Computed values

Ba1 Cu1 [P63/mmc, No. 194]; PBE; cell volume per atom: 36.4 A^3/atom
B3 Ga1 P4 [P-43m, No. 215]; PBEsol; cell volume per atom: 13.5 A^3/atom
In4AlPAs4 [R3m]; PBE; cell volume per atom: 27.7 A^3/atom
C2 N4 Si1 [Pn-3m, No. 224]; r2SCAN; cell volume per atom: 20.9 A^3/atom
S3 Te1 Zn4 [P-43m, No. 215]; PBEsol; cell volume per atom: 21.3 A^3/atom
Al2 Ga2 In1 Sb5 [R3m, No. 160]; SevenNet-0 (machine-learned potential); cell volume per atom: 31.4 A^3/atom
Bi1 Sb2 Sc1 Se3 Te3 [Pm, No. 6]; PET-MAD-S 1.6+D3(BJ) (machine-learned potential); cell volume per atom: 29.6 A^3/atom
Bi1 Sb3 Y4 [Pm-3m, No. 221]; r2SCAN; cell volume per atom: 30.3 A^3/atom